First-principles data

DFT-r2SCAN gives an In atom (bonded to 5 O at 2.04 to 2.23 Å) in low-density a-InGaZnO4 model with ρ = 4.75 g·cm⁻³ (defect-free, quenched sample 6) (remark: such values missed their lab check, which had only other elements; a learned potential made the glass) a ¹¹⁵In quadrupolar coupling constant C_Q of -143 MHz and a quadrupolar asymmetry of 0.44.

PBEsol ΔSCF on r2SCAN+rVV10 geometries gives a Cl atom (in Cl3Hf; bonded to Hf; accepting an H bond from O; one of 3 alike) of the adsorbed product of the step O-H* + HfCl4 → O-HfCl3* + HCl on α-quartz SiO2(10-10) with 7.6 vicinal silanols per nm² (coverage 0.76 per nm²) (remark: its lab check passed, but had no case like this; the product may have lower forms) a Cl 2p3/2 binding energy (referenced to the vacuum level of the adsorbate-free surface, calibrated to one measured line) of 204.51 eV.